Computed values

Interstitial Mn in diamond cubic Si in Fd-3m (charge +2, spin 5/2, about Td symmetry, nucleus: Si with 4 Si at 2.36 to 2.43 Å and 1 Mn at 2.77 Å, 2.77 Å from the atom with the most spin, mean of 6 alike) was studied in DD-PBE0 on HSE06 geometries (remark: the isotropic part lacks core polarization), where its isotropic ²⁹Si hyperfine parameter A$_{iso}$ equals -3.17 MHz and its ²⁹Si anisotropic HFCC A$_{aniso}$ (A∥ = A$_{iso}$ + 2A_aniso) equals -1.30 MHz.